DFT results

[spin-polarised G₀W₀@HSE06 (with r2SCAN+U's spin-orbit coupling added)] Li2MgIn2VO6 (space group C2/m), start: HSE06: fundamental gap from one-shot GW on top of HSE06 including spin–orbit effects = 2.23 eV, CBM spin splitting (G0W0+SOC, HSE06 starting point) = 0.00 eV, E(lowest empty d) − E_CBM (G₀W₀/HSE06 + SOC) = 3.79 eV
[r2SCAN+U+rVV10] CoWO3(SeO4) (space group P21): net spin moment = 0.00 μB per atom
[r2SCAN+rVV10] LiYZr2N4 (space group R-3m): net spin moment = 0.00 μB per atom
[r2SCAN+rVV10] Ni2HfZrS6 (space group P-3m1) (remark: the magnetic order is undecided): largest atom-resolved magnetic moment = 1.13 μ_B, volume magnetization μ0M = 0.08 T, magnitude of the spin polarisation P at the Fermi energy = 51 %, FM stabilisation energy against the most favourable competing order = 0.0 meV per magnetic atom